Simulation summary

r2SCAN run on Ca7Ba3 (C2/m, No. 12) finished: electrons per atom (filled shells, Ba 5p) = 6.0, band centre from the Fermi level (filled shells, Ba 5p) = -14.40 eV
r2SCAN run on PuMoB4 (Pbam) finished: electrons per atom (filled shells, B 2p) = 2.3, band centre from the Fermi level (filled shells, B 2p) = -4.25 eV
r²SCAN+rVV10 run on U(HPO3)2 (P-3m1) finished: electrons per atom (filled shells, U 6d) = 1.4, band centre from the valence band top (filled shells, U 6d) = -6.18 eV, electrons per atom (filled shells, U 5f) = 2.7, band centre from the valence band top (filled shells, U 5f) = -1.19 eV, electrons per atom (filled shells, H 1s) = 1.0, band centre from the valence band top (filled shells, H 1s) = -6.32 eV
r2SCAN run on InPt3Pd12 (P4/mmm, No. 123) finished: electrons per atom (filled shells, In 5p) = 1.9, band centre from the Fermi level (filled shells, In 5p) = -3.73 eV
r2SCAN run on Ag2Au8Al3 (Cmmm) finished: electrons per atom (filled shells, Ag 4d) = 9.9, band centre from the Fermi level (filled shells, Ag 4d) = -4.46 eV, electrons per atom (filled shells, Au 5d) = 9.7, band centre from the Fermi level (filled shells, Au 5d) = -5.08 eV, electrons per atom (filled shells, Al 3p) = 2.4, band centre from the Fermi level (filled shells, Al 3p) = -4.87 eV
r2SCAN run on GaIrHfSc (P4mm, No. 99) finished: electrons per atom (filled shells, Ga 4s) = 1.2, band centre from the Fermi level (filled shells, Ga 4s) = -7.18 eV, electrons per atom (filled shells, Ga 4p) = 2.4, band centre from the Fermi level (filled shells, Ga 4p) = -3.20 eV
r2SCAN run on SnGeO3 (R-3, No. 148) finished: electrons per atom (filled shells, Ge 4p) = 1.0, band centre from the valence band top (filled shells, Ge 4p) = -5.85 eV, electrons per atom (filled shells, O 2p) = 5.0, band centre from the valence band top (filled shells, O 2p) = -4.27 eV
r2SCAN run on Ga3Zn4PtCa2 (P-4m2, No. 115) finished: electrons per atom (filled shells, Pt 5d) = 9.3, band centre from the Fermi level (filled shells, Pt 5d) = -3.18 eV, electrons per atom (filled shells, Zn 3d) = 10, band centre from the Fermi level (filled shells, Zn 3d) = -7.54 eV, electrons per atom (filled shells, Ga 4s) = 1.6, band centre from the Fermi level (filled shells, Ga 4s) = -6.54 eV
r2SCAN run on RuScB2 (Pnma, No. 62) finished: electrons per atom (filled shells, Sc 3d) = 1.8, band centre from the Fermi level (filled shells, Sc 3d) = -2.45 eV, electrons per atom (filled shells, Ru 4d) = 7.1, band centre from the Fermi level (filled shells, Ru 4d) = -3.16 eV, electrons per atom (filled shells, B 2p) = 2.6, band centre from the Fermi level (filled shells, B 2p) = -4.27 eV
r2SCAN run on RaCe2CoS5 (I4/mcm) finished: electrons per atom (filled shells, Ce 5d) = 1.8, electrons per atom (filled shells, Ce 4f) = 1.2, band centre from the valence band top (filled shells, Ce 4f) = -0.29 eV, electrons per atom (filled shells, Co 3d) = 7.4, band centre from the valence band top (filled shells, Co 3d) = -3.12 eV, electrons per atom (filled shells, S 3p) = 4.8
r2SCAN run on AlNb4Ti (P21/m, No. 11) finished: electrons per atom (filled shells, Ti 3d) = 2.7, band centre from the Fermi level (filled shells, Ti 3d) = -1.32 eV, electrons per atom (filled shells, Nb 4d) = 4.3, band centre from the Fermi level (filled shells, Nb 4d) = -1.64 eV, electrons per atom (filled shells, Al 3p) = 2.3, band centre from the Fermi level (filled shells, Al 3p) = -2.53 eV
r²SCAN+rVV10 run on Al2InTlBr8 (R-3, No. 148) finished: electrons per atom (filled shells, Al 3p) = 1.6, electrons per atom (filled shells, Br 4p) = 5.4, band centre from the valence band top (filled shells, Br 4p) = -2.09 eV